[r2SCAN+rVV10] AlGaMgSe4 (space group No. 82): incompressibility = 41 GPa
[r2SCAN] Sr3SnS4 (space group Pmmm): mean atomic volume = 27 Å^3/atom
[r2SCAN] C15 Os2La(311) surface (space group No. 227): WF = 3.2 eV
[r2SCAN] FeV12Si3 (space group No. 47) (remark: the magnetic order is undecided): site magnetic moment (max.) = 1.49 μB, μ_0M_s = 0.02 T, abs(P(EF)) = 11 %, energy by which FM order is favored over the best competing order = 4 meV per magnetic atom